First-principles data

a bilayer of GaSe-type Ga2SeTe (Te-Ga-Ga-Se from the bottom) on SnSe2 midway between AbC AbbA and AbC BccB stacking, sites lettered from the bottom, anions in capitals, strained to a common lattice | rev-vdW-DF2 (remark: not checked against measurements; rough, as the gap is nearly or fully closed; sensitive to the choice of valence shells) | energy relative to AbC AbbA stacking: 25.01 meV per unit cell | interlayer spacing between the facing atomic planes: 3.317 Å
bilayer of GaSe-type GaInS2 (S-Ga-In-S from the bottom) on PtSe2 in AbC BccB stacking, stacking written from the bottom layer up, anion sites capitalized, lattice mismatch fully accommodated by strain | optB86b-vdW (remark: not checked against measurements; sensitive to the choice of valence shells) | energy relative to AbC AbbA stacking: 12.25 meV per unit cell | interlayer spacing between the facing atomic planes: 3.102 Å